Relaxed structures from a DFT study of Ge on Si's site at the C core of the Lomer edge dislocation in SiC (F-43m)

They can include metastable forms and reference structures, such as a clean host or a free molecule. Learned potentials proposed many of the starting structures, and made any amorphous part.

The defect in the dipole's cell (C280GeSi279), relaxed in r2SCAN:
560
Lattice="15.3561 -15.482 -1.5404 15.3562 15.482 1.5401 0 0 12.3218" pbc="T T T"
Si 15.314 -13.821 0
C 13.917 -12.652 0
C 16.969 -12.725 0
Si 15.75 -9.397 0
Si 18.829 -9.443 0
Si 12.742 -9.317 0.001
Si 9.74 -9.195 0.006
C 20.433 -8.354 0
C 14.28 -8.263 0.001
C 17.315 -8.305 0
C 8.187 -8.197 0
C 11.28 -8.198 0.005
Si 6.649 -5.161 0
Si 9.726 -5.161 0
Si 12.736 -5.07 0.001
Si 15.733 -4.988 0
Si 18.821 -4.949 0
Si 21.966 -4.881 0
Si 25.121 -4.881 0
C 8.187 -4.177 0
C 5.177 -4.058 0
C 11.197 -4.058 0
C 14.166 -3.905 0
C 17.216 -3.86 0
C 20.339 -3.792 0
C 26.748 -3.793 0
C 23.544 -3.695 0
Si 7.038 -1.039 0
Si 9.337 -1.039 0
Si 4.176 -0.677 0
Si 12.198 -0.677 0
Si 1.124 -0.583 0
Si 15.251 -0.583 0
Si 18.355 -0.516 0
Si 28.732 -0.516 0
Si 21.551 -0.365 0
Si 25.537 -0.365 0
C 15.066 -14.906 1.54
Si 14.074 -11.564 1.54
Si 17.123 -11.632 1.54
C 18.76 -10.561 1.54
C 15.665 -10.49 1.54
C 12.678 -10.374 1.54
Si 8.187 -7.182 1.541
Si 11.277 -7.181 1.543
Si 14.289 -7.195 1.541
Si 17.326 -7.193 1.54
Si 20.435 -7.205 1.54
Si 23.544 -7.209 1.54
C 6.64 -6.175 1.541
C 9.735 -6.175 1.541
C 12.781 -6.114 1.542
C 15.789 -6.082 1.541
C 18.868 -6.076 1.54
C 21.988 -6.037 1.54
Si 8.187 -3.174 1.54
Si 5.25 -3.016 1.54
Si 11.125 -3.016 1.54
Si 14.042 -2.821 1.541
Si 17.097 -2.759 1.54
Si 20.256 -2.668 1.54
Si 26.831 -2.668 1.54
Si 23.544 -2.539 1.54
C 6.771 -2.048 1.54
C 9.604 -2.048 1.54
C 3.929 -1.758 1.54
C 12.446 -1.758 1.54
C 15.465 -1.67 1.54
C 18.56 -1.612 1.54
C 28.528 -1.612 1.54
C 21.771 -1.482 1.54
C 25.316 -1.482 1.54
Si 6.234 1.435 1.54
Si 10.141 1.435 1.54
Si 3.047 1.597 1.54
Si 13.328 1.597 1.54
Si 16.417 1.661 1.541
Si 19.438 1.758 1.54
Si 27.65 1.758 1.54
C 8.187 2.408 1.54
C 4.779 2.655 1.54
C 11.595 2.655 1.54
C 14.762 2.757 1.54
C 17.814 2.83 1.54
C 20.701 3.047 1.54
C 26.386 3.047 1.54
Si 6.622 5.944 1.54
Si 9.753 5.944 1.54
Si 12.902 6.039 1.541
Si 15.981 6.085 1.541
Si 18.989 6.165 1.541
Si 21.991 6.287 1.546
C 8.187 7.109 1.54
C 11.298 7.128 1.54
C 14.416 7.177 1.541
C 17.451 7.219 1.541
C 20.451 7.284 1.545
Si 18.995 10.412 1.541
Si 12.91 10.532 1.541
Si 15.998 10.493 1.541
C 14.515 11.622 1.54
C 17.565 11.577 1.541
Si 22.25 2.071 1.551
Si 24.838 2.071 1.551
C 23.544 3.289 1.597
Si 15.313 -13.821 3.081
C 13.915 -12.653 3.081
C 16.968 -12.725 3.081
Si 15.747 -9.397 3.081
Si 18.828 -9.443 3.081
Si 12.738 -9.319 3.081
Si 9.73 -9.204 3.081
C 20.432 -8.354 3.08
C 14.277 -8.264 3.081
C 17.314 -8.305 3.08
C 8.187 -8.193 3.081
C 11.272 -8.205 3.081
Si 6.649 -5.16 3.081
Si 9.726 -5.16 3.081
Si 12.737 -5.069 3.082
Si 15.732 -4.988 3.081
Si 18.821 -4.95 3.08
Si 21.966 -4.881 3.08
Si 25.121 -4.881 3.08
C 8.187 -4.176 3.081
C 5.178 -4.058 3.081
C 11.197 -4.058 3.081
C 14.166 -3.904 3.081
C 17.216 -3.86 3.081
C 20.339 -3.792 3.08
C 26.748 -3.793 3.08
C 23.544 -3.695 3.08
Si 7.038 -1.039 3.081
Si 9.337 -1.039 3.08
Si 4.176 -0.677 3.081
Si 12.198 -0.677 3.081
Si 1.124 -0.583 3.081
Si 15.251 -0.583 3.081
Si 18.355 -0.516 3.081
Si 28.732 -0.516 3.081
Si 21.549 -0.372 3.084
Si 25.538 -0.372 3.084
C 5.896 0.377 3.081
C 10.478 0.376 3.081
C 2.798 0.515 3.081
C 13.577 0.514 3.081
C 16.665 0.576 3.081
C 19.761 0.672 3.081
C 27.326 0.672 3.081
C 22.724 1.055 3.089
C 24.363 1.055 3.089
Si 8.187 3.576 3.081
Si 4.907 3.76 3.081
Si 11.468 3.76 3.081
Si 14.608 3.85 3.081
Si 17.657 3.918 3.081
Si 20.609 4.1 3.081
Si 26.478 4.1 3.081
Si 23.544 4.29 3.098
C 6.596 4.782 3.081
C 9.778 4.782 3.081
C 12.971 4.92 3.081
C 16.066 4.992 3.081
C 19.053 5.108 3.081
C 22.012 5.272 3.081
C 25.075 5.272 3.081
Si 11.296 8.277 3.081
Si 14.405 8.289 3.081
Si 17.442 8.287 3.081
Si 20.454 8.301 3.084
C 9.743 9.445 3.081
C 12.863 9.406 3.081
C 15.942 9.4 3.081
C 18.95 9.368 3.083
Si 14.634 12.723 3.081
Si 17.689 12.661 3.081
C 16.266 13.812 3.081
C 15.066 -14.906 4.621
Si 14.073 -11.564 4.621
Si 17.122 -11.632 4.621
C 18.759 -10.561 4.621
C 15.664 -10.49 4.621
C 12.677 -10.374 4.621
Si 8.187 -7.181 4.621
Si 11.274 -7.184 4.621
Si 14.287 -7.195 4.621
Si 17.325 -7.193 4.621
Si 20.435 -7.205 4.621
Si 23.544 -7.21 4.621
C 6.64 -6.175 4.621
C 9.735 -6.175 4.621
C 12.779 -6.116 4.621
C 15.788 -6.082 4.621
C 18.867 -6.076 4.62
C 21.988 -6.038 4.621
Si 8.187 -3.173 4.621
Si 5.25 -3.015 4.621
Si 11.125 -3.016 4.621
Si 14.042 -2.82 4.621
Si 17.097 -2.759 4.621
Si 20.255 -2.67 4.622
Si 26.832 -2.67 4.622
Si 23.544 -2.541 4.621
C 6.771 -2.048 4.621
C 9.604 -2.048 4.621
C 3.929 -1.758 4.621
C 12.446 -1.758 4.621
C 15.466 -1.67 4.621
C 18.56 -1.613 4.621
C 28.528 -1.613 4.621
C 21.77 -1.487 4.623
C 25.318 -1.487 4.623
Si 6.233 1.435 4.621
Si 10.141 1.435 4.621
Si 3.047 1.597 4.621
Si 13.328 1.597 4.621
Si 16.418 1.661 4.621
Si 19.439 1.757 4.621
Si 27.648 1.757 4.621
Si 22.255 2.082 4.623
Si 24.832 2.082 4.623
C 8.187 2.408 4.621
C 4.779 2.655 4.621
C 11.596 2.655 4.621
C 14.763 2.757 4.621
C 17.816 2.829 4.621
C 20.702 3.047 4.621
C 26.385 3.047 4.621
C 23.544 3.319 4.629
Si 6.622 5.944 4.621
Si 9.753 5.944 4.621
Si 12.903 6.038 4.621
Si 15.984 6.085 4.621
Si 18.993 6.163 4.621
Si 22.001 6.278 4.622
C 8.187 7.109 4.621
C 11.299 7.128 4.621
C 14.417 7.177 4.621
C 17.454 7.218 4.621
C 20.459 7.277 4.622
Si 18.995 10.413 4.622
Si 12.91 10.532 4.621
Si 15.999 10.494 4.621
C 14.515 11.622 4.621
C 17.565 11.577 4.622
Si 15.313 -13.821 6.161
C 13.915 -12.653 6.161
C 16.968 -12.725 6.161
Si 15.747 -9.397 6.161
Si 18.827 -9.443 6.161
Si 12.738 -9.319 6.161
Si 9.73 -9.204 6.16
C 20.432 -8.354 6.161
C 14.277 -8.264 6.161
C 17.314 -8.305 6.161
C 8.187 -8.193 6.161
C 11.272 -8.205 6.16
Si 6.649 -5.16 6.161
Si 9.726 -5.16 6.161
Si 12.736 -5.069 6.16
Si 15.732 -4.988 6.161
Si 18.82 -4.95 6.161
Si 21.966 -4.882 6.161
Si 25.122 -4.882 6.161
C 8.187 -4.176 6.161
C 5.178 -4.058 6.161
C 11.197 -4.058 6.161
C 14.166 -3.905 6.16
C 17.216 -3.861 6.161
C 20.338 -3.794 6.161
C 26.749 -3.795 6.161
C 23.544 -3.696 6.161
Si 7.038 -1.039 6.162
Si 9.337 -1.039 6.161
Si 4.176 -0.677 6.161
Si 12.198 -0.677 6.161
Si 1.124 -0.583 6.161
Si 15.251 -0.583 6.161
Si 18.356 -0.516 6.161
Si 28.732 -0.516 6.161
Si 21.55 -0.369 6.161
Si 25.537 -0.369 6.161
C 5.896 0.377 6.161
C 10.478 0.377 6.161
C 2.798 0.515 6.161
C 13.577 0.515 6.161
C 16.665 0.576 6.161
C 19.762 0.672 6.161
C 27.326 0.672 6.161
C 22.725 1.064 6.161
C 24.362 1.063 6.161
Si 8.187 3.576 6.161
Si 4.907 3.76 6.161
Si 11.468 3.76 6.161
Si 14.609 3.85 6.161
Si 17.658 3.917 6.161
Si 20.61 4.1 6.161
Si 26.478 4.1 6.161
Si 23.544 4.288 6.161
C 6.596 4.782 6.161
C 9.779 4.782 6.161
C 12.971 4.92 6.161
C 16.067 4.992 6.161
C 19.054 5.108 6.161
C 22.013 5.271 6.161
C 25.074 5.271 6.161
Si 11.296 8.277 6.161
Si 14.406 8.288 6.161
Si 17.444 8.287 6.161
Si 20.457 8.298 6.161
C 9.743 9.444 6.161
C 12.864 9.406 6.161
C 15.943 9.4 6.161
C 18.952 9.366 6.161
Si 14.634 12.723 6.161
Si 17.689 12.662 6.161
C 16.265 13.812 6.161
C 15.066 -14.907 7.701
Si 14.074 -11.564 7.701
Si 17.123 -11.632 7.701
C 18.76 -10.561 7.701
C 15.665 -10.49 7.701
C 12.678 -10.374 7.701
Si 8.187 -7.182 7.701
Si 11.277 -7.181 7.698
Si 14.289 -7.195 7.701
Si 17.326 -7.193 7.701
Si 20.435 -7.205 7.701
Si 23.544 -7.209 7.701
C 6.64 -6.175 7.701
C 9.735 -6.175 7.701
C 12.781 -6.114 7.699
C 15.789 -6.082 7.701
C 18.867 -6.076 7.701
C 21.988 -6.037 7.701
Si 8.187 -3.174 7.702
Si 5.25 -3.016 7.701
Si 11.125 -3.016 7.701
Si 14.042 -2.821 7.701
Si 17.097 -2.759 7.701
Si 20.255 -2.67 7.7
Si 26.832 -2.67 7.7
Si 23.544 -2.541 7.7
C 6.771 -2.048 7.702
C 9.604 -2.048 7.701
C 3.929 -1.758 7.701
C 12.446 -1.758 7.701
C 15.465 -1.67 7.701
C 18.56 -1.613 7.701
C 28.528 -1.613 7.701
C 21.77 -1.487 7.699
C 25.318 -1.487 7.699
Si 6.233 1.435 7.702
Si 10.141 1.435 7.701
Si 3.047 1.597 7.701
Si 13.328 1.597 7.701
Si 16.418 1.661 7.701
Si 19.439 1.757 7.701
Si 27.648 1.757 7.701
Si 22.255 2.082 7.699
Si 24.832 2.082 7.699
C 8.187 2.408 7.701
C 4.779 2.655 7.701
C 11.596 2.655 7.701
C 14.763 2.757 7.701
C 17.816 2.829 7.701
C 20.702 3.047 7.701
C 26.385 3.047 7.701
C 23.544 3.319 7.693
Si 6.622 5.944 7.701
Si 9.753 5.944 7.701
Si 12.903 6.038 7.701
Si 15.984 6.085 7.701
Si 18.993 6.163 7.701
Si 22.001 6.278 7.7
C 8.187 7.109 7.701
C 11.299 7.128 7.701
C 14.417 7.177 7.701
C 17.454 7.218 7.701
C 20.459 7.277 7.7
Si 18.995 10.413 7.7
Si 12.911 10.531 7.701
Si 15.999 10.493 7.701
C 14.515 11.621 7.701
C 17.565 11.577 7.701
Si 15.314 -13.821 9.241
C 13.917 -12.652 9.242
C 16.969 -12.725 9.241
Si 15.75 -9.397 9.241
Si 18.829 -9.443 9.241
Si 12.742 -9.317 9.24
Si 9.74 -9.195 9.235
C 20.432 -8.354 9.241
C 14.28 -8.263 9.241
C 17.315 -8.305 9.241
C 8.187 -8.197 9.242
C 11.28 -8.198 9.237
Si 6.649 -5.161 9.242
Si 9.726 -5.161 9.242
Si 12.736 -5.07 9.241
Si 15.733 -4.989 9.241
Si 18.821 -4.95 9.242
Si 21.966 -4.881 9.241
Si 25.121 -4.881 9.241
C 8.187 -4.177 9.242
C 5.177 -4.058 9.242
C 11.197 -4.058 9.241
C 14.166 -3.905 9.241
C 17.216 -3.86 9.241
C 20.339 -3.792 9.242
C 26.748 -3.793 9.242
C 23.544 -3.695 9.241
Si 7.038 -1.039 9.242
Si 9.337 -1.039 9.242
Si 4.176 -0.677 9.242
Si 12.198 -0.677 9.242
Si 1.124 -0.583 9.242
Si 15.251 -0.583 9.241
Si 18.355 -0.517 9.241
Si 28.732 -0.516 9.241
Si 21.549 -0.372 9.238
Si 25.538 -0.372 9.238
C 5.896 0.377 9.242
C 10.478 0.376 9.242
C 2.798 0.514 9.242
C 13.577 0.514 9.241
C 16.665 0.576 9.241
C 19.761 0.671 9.241
C 27.327 0.672 9.241
C 22.724 1.055 9.233
C 24.363 1.055 9.233
Si 8.187 3.576 9.242
Si 4.907 3.76 9.242
Si 11.468 3.76 9.242
Si 14.608 3.85 9.241
Si 17.657 3.918 9.241
Si 20.609 4.1 9.242
Si 26.478 4.1 9.241
Si 23.544 4.29 9.224
C 6.596 4.782 9.242
C 9.778 4.782 9.242
C 12.971 4.92 9.242
C 16.066 4.992 9.242
C 19.053 5.108 9.241
C 22.012 5.272 9.241
C 25.075 5.272 9.241
Si 11.296 8.277 9.242
Si 14.405 8.289 9.242
Si 17.442 8.287 9.241
Si 20.454 8.301 9.239
C 9.743 9.445 9.242
C 12.864 9.406 9.242
C 15.942 9.4 9.241
C 18.95 9.368 9.24
Si 14.635 12.723 9.241
Si 17.689 12.661 9.241
C 16.266 13.812 9.241
C 23.544 3.289 10.726
C 15.066 -14.906 10.782
Si 14.082 -11.564 10.782
Si 17.126 -11.632 10.782
C 18.762 -10.561 10.782
C 15.67 -10.489 10.782
C 12.691 -10.372 10.782
Si 8.187 -7.184 10.782
Si 11.276 -7.183 10.782
Si 14.289 -7.195 10.782
Si 17.326 -7.193 10.782
Si 20.435 -7.205 10.782
Si 23.544 -7.209 10.782
C 6.64 -6.177 10.782
C 9.735 -6.177 10.782
C 12.781 -6.115 10.782
C 15.789 -6.082 10.782
C 18.868 -6.076 10.782
C 21.989 -6.037 10.782
Si 8.187 -3.174 10.782
Si 5.25 -3.016 10.782
Si 11.125 -3.016 10.782
Si 14.042 -2.821 10.782
Si 17.097 -2.759 10.782
Si 20.256 -2.668 10.782
Si 26.831 -2.668 10.782
Si 23.544 -2.539 10.782
C 6.771 -2.048 10.782
C 9.604 -2.049 10.782
C 3.929 -1.758 10.782
C 12.446 -1.758 10.782
C 15.465 -1.67 10.782
C 18.56 -1.612 10.782
C 28.528 -1.612 10.782
C 21.771 -1.482 10.782
C 25.316 -1.482 10.782
Si 6.234 1.435 10.782
Si 10.141 1.435 10.782
Si 3.047 1.597 10.782
Si 13.328 1.597 10.782
Si 16.417 1.661 10.782
Si 19.437 1.758 10.782
Si 27.65 1.758 10.782
Si 22.249 2.071 10.771
Si 24.838 2.071 10.771
C 8.187 2.408 10.782
C 4.779 2.655 10.782
C 11.595 2.655 10.782
C 14.762 2.757 10.782
C 17.814 2.83 10.782
C 20.701 3.047 10.782
C 26.386 3.047 10.782
Si 6.622 5.944 10.782
Si 9.753 5.944 10.782
Si 12.902 6.039 10.782
Si 15.981 6.085 10.782
Si 18.989 6.165 10.781
Si 21.991 6.287 10.776
C 8.187 7.109 10.782
C 11.298 7.128 10.782
C 14.416 7.177 10.782
C 17.451 7.219 10.781
C 20.451 7.284 10.777
Si 18.995 10.412 10.781
Si 12.91 10.532 10.782
Si 15.998 10.493 10.782
C 14.515 11.622 10.782
C 17.565 11.577 10.782
C 5.896 0.377 12.322
C 10.478 0.376 12.322
C 2.798 0.514 12.322
C 13.577 0.514 12.322
C 16.665 0.576 12.322
C 19.761 0.672 12.322
C 27.327 0.672 12.322
C 22.725 1.07 12.322
C 24.362 1.07 12.322
Si 8.187 3.576 12.322
Si 4.908 3.76 12.322
Si 11.467 3.76 12.322
Si 14.605 3.85 12.322
Si 17.65 3.918 12.322
Si 20.591 4.1 12.322
Si 26.497 4.101 12.322
Ge 23.544 4.288 12.322
C 6.597 4.782 12.322
C 9.778 4.782 12.322
C 12.969 4.92 12.322
C 16.061 4.993 12.322
C 19.04 5.11 12.322
C 21.955 5.305 12.322
C 25.132 5.305 12.322
Si 11.296 8.277 12.322
Si 14.405 8.289 12.322
Si 17.442 8.287 12.322
Si 20.455 8.298 12.322
C 9.743 9.445 12.322
C 12.863 9.406 12.322
C 15.941 9.4 12.322
C 18.95 9.367 12.322
Si 14.634 12.723 12.322
Si 17.689 12.661 12.322
C 16.266 13.812 12.322
